Task: estimate the r2SCAN result for Lu$_4$Pd$_3$PtSi$_4$ [C2].
Answer: volume 19 Å³ per atom